{"compound": "Cl-terminated Si(001)-(2×1) with a subsurface C neighbour (one atom, just below the reaction site)", "system": "reaction GeH4(g) + Cl* → H* + GeH3Cl(g) (exchange with a surface group; the two bonds swap partners) at a surface Si atom, 2.36 nm² supercell", "method": "HSE06-D3(BJ)//r²SCAN+rVV10", "remark": "not checked against measurements", "activation barrier relative to the adsorbed state [eV]": 1.51, "ΔE‡ measured from the infinitely separated reactants [eV]": 1.31, "reverse barrier from the adsorbed products [eV]": 1.39, "overall activation energy, largest rise from any state to a later one, with desorption included [eV]": 1.51}
{"compound": "otherwise Cl-covered Si(001)-2×1", "system": "reaction Ge2H6(g) → Ge2H5* + H* (dissociative adsorption) at the two atoms of one dimer (bare Si and bare Si), 2.36 nm² cell", "method": "HSE06-D3(BJ)//r²SCAN+rVV10 with a ωB97M-V cluster correction", "remark": "r2SCAN+rVV10 missed its lab check on barriers", "energy barrier relative to the adsorbed reactants [eV]": 0.41, "energy of the activated complex with the isolated reactants taken as zero [eV]": -0.45, "activation energy of the backward reaction [eV]": 2.40}
{"compound": "amorphous SiO2 with 4.1 OH/nm²", "system": "reaction O-H* + Si2H6 → O-SiH3* + SiH4 (first ligand exchange), 1.45 nm² supercell", "method": "rev-vdW-DF2//r²SCAN+rVV10", "remark": "r2SCAN+rVV10 missed its lab check on barriers; one patch of a glass that a learned potential made", "activation barrier relative to the adsorbed state [eV]": 1.83, "ΔE‡ measured from the infinitely separated reactants [eV]": 1.31, "reverse barrier from the adsorbed products [eV]": 2.64, "overall activation energy, largest rise from any state to a later one, with desorption included [eV]": 1.83}
{"compound": "amorphous HfO2 with 6.7 OH/nm²", "system": "reaction OH* + PhPO3H2 → C6H6O3P* + H2O (with further changes of bonds; PhPO3H2 = phenylphosphonic acid), surface cell area 1.19 nm²", "method": "rev-vdW-DF2//r²SCAN+rVV10", "remark": "r2SCAN+rVV10 missed its lab check on barriers; one patch of a glass that a learned potential made", "activation energy from the adsorbed state [eV]": 0.08, "transition-state level, with the zero of energy at the separated reactants [eV]": -1.78}